First-principles data

LDA predicts that the neutral Rh vacancy in orthorhombic Rh-Cu-Zn compound RhCuZn6 [Pmm2] (supercell size: 32 atoms) has a mean density of states in a window of roughly ±0.4 eV centred on EF of 0.296 states/eV per atom.
r²SCAN+D3(BJ) gives an As-for-S substitution (site 6 of 8) in trigonal Ta2WVS8 (tantalum tungsten vanadium sulfide) [P3m1] (substituted fraction x = 1/24) a mean density of states in a window of roughly ±0.4 eV centred on EF of 0.385 states/eV per atom, a spin polarization near the Fermi level of -19.13 %, a M_tot per cell of 7.194 μ_B and a maximum local spin moment of 1.018 μ_B.
LDA gives a S-for-O substitution (next to 2 Ta) in cubic pyrochlore calcium pyrotantalate (substituted fraction x = 1/28) (remark: doubtful: it includes the strain energy of another functional's geometry) a substitution energy E_sub of 4.91 eV.
PBEsol gives monoclinic Ga5AlN5P [Cm] a mean density of states in a window of roughly ±0.4 eV centred on EF of 0.028 states/eV per atom.
PBEsol gives a Zn-for-Ga substitution in tetragonal Y2GaSi2 (yttrium gallium silicide) [P4/mbm] (substituted fraction x = 1/6) a substitution energy E_sub of 0.08 eV.
r2SCAN predicts that ScHf2B6 [P-31m] has a mean density of states in a window of roughly ±0.4 eV centred on EF of 0.163 states/eV per atom.
r2SCAN gives La12Sc6CoPt11 [Amm2] a unit-cell edge length a of 12.56 Å, a lattice constant b of 10.93 Å and a c-axis lattice parameter of 10.79 Å.
r2SCAN predicts that the (0001) surface of Au [R-3m] (21.4 Å film) has a mean density of states in a window of roughly ±0.2 eV centred on EF of 0.290 states/eV per atom.